DFT results

transition-state theory on r2SCAN+rVV10 predicts that the reaction Si-CH3 + NH3 → Si-NH2 + CH4 of one molecule with one Si-CH3 bond in amorphous carbon-doped silicon oxide (SiCOH) with a methyl/Si molar ratio of one third (represented by Si30C10O55H30) (one site picked for a low-lying TS, d(Si–C) = 1.84 Å, attacked Si bound to 3 O + 1 C, leaving C to 3 H + 1 Si, ∠Si–C–X = 107°, 113°, 114°) (remark: not checked against measurements; the glass is a bond-switching model; no tunnelling or back reaction) has a log10 prefactor (s⁻¹, incl. ZPE term, 25 °C) of 14.3, a log10 of the rate constant in s⁻¹ from the pre-reaction complex at 400 °C of -1.1, a decadic logarithm of the rate in s⁻¹, normalised per bond, with the dissolved molecules in equilibrium with 1 bar of gas at 400 °C of -8.1, a log10 prefactor (s⁻¹, incl. ZPE term, 400 °C) of 13.1, a log10 of the rate constant in s⁻¹ from the pre-reaction complex at 900 °C of 4.6 and a decadic logarithm of the rate in s⁻¹, normalised per bond, with the dissolved molecules in equilibrium with 1 bar of gas at 900 °C of -2.1. transition-state theory on r2SCAN+rVV10 predicts that the reaction Si-O + H2O → Si-OH + H-O of one molecule with one Si-O bond in a-CaMgSi2O6 (at one 1.61 Å bond of the attacked SiO4 unit, selected for low transition-state energy, the leaving O bound to 1 Si and 3 Ca at 94°, 105° and 136° from the bond) (remark: not checked against measurements; a learned potential made the glass; other bonds change too; the highest of 2 saddles; includes the molecule's move from another atom, where it may react more easily; the attacked bond doesn't fully break; no tunnelling or back reaction) has a log10 prefactor (s⁻¹, incl. ZPE term, 25 °C) of 12.5, a log10 prefactor (s⁻¹, incl. ZPE term, 400 °C) of 12.8 and a log10 prefactor (s⁻¹, incl. ZPE term, 900 °C) of 12.9.